Simulation summary

a V_O + H + F complex near the a-HfO$_{2}$/a-SiO$_{2}$ interface (1.2 Å into the a-HfO$_{2}$ from interface 1) was studied in TASK (remark: one site in one model; shallow levels aren't counted), where its stable charge with the Fermi level at the VBM of amorphous HfO2 equals 2 e and its stable charge with the Fermi level at the CBM of amorphous HfO2 equals 0.00 e.
O vacancy with added N near the amorphous HfO$_{2}$/amorphous Al$_{2}$O$_{3}$ interface (0.1 Å into the a-Al$_{2}$O$_{3}$ from interface 1) was studied in r2SCAN (remark: one site in one model; shallow levels aren't counted; the defect moves or rebonds away from this site; includes a wider rearrangement of the stack; a more oxidized form may be more stable; its depth differs with its charge), where its stable charge with the Fermi level at the VBM of amorphous HfO2 equals 5 e and its stable charge with the Fermi level at the CBM of amorphous HfO2 equals -1 e.